With r2SCAN, we obtain for the random-alloy phase of La$_{0.5}$Y$_{0.5}$ScO$_{3}$ [Pnma] an E$_{form}$ of -3.83 eV atom⁻¹.
With r2SCAN, we obtain for the random-alloy phase of Mg$_{0.125}$Zn$_{0.875}$SiN$_{2}$ [Pna2$_{1}$] an E$_{form}$ of -1.02 eV atom⁻¹.
With r2SCAN, we obtain for the random-alloy phase of Ca(Cu$_{0.75}$Rh$_{0.25}$)$_{2}$Si$_{2}$ [I4/mmm] an E$_{form}$ of -0.56 eV atom⁻¹.
Calculations on the random-alloy phase of Sc$_{0.5}$Mg$_{0.5}$S [Fm$\bar{3}$m] with r2SCAN yield an E$_{form}$ of -1.84 eV atom⁻¹.
Calculations on the random-alloy phase of CuAl$_{0.625}$In$_{0.375}$S$_{2}$ [I$\bar{4}$2d] with r2SCAN yield an E$_{form}$ of -0.84 eV atom⁻¹.
With r2SCAN, we obtain for double perovskite Ba$_{2}$YSbO$_{6}$ an E$_{form}$ of -2.95 eV atom⁻¹.
With r2SCAN+rVV10, we obtain for vacancy-ordered double perovskite Cs$_{2}$PtBr$_{6}$ [Fm$\bar{3}$m] an E$_{form}$ of -1.24 eV atom⁻¹.
Calculations on TlAsO3 [R-3] with r2SCAN+rVV10 yield an E$_{form}$ of -1.29 eV atom⁻¹.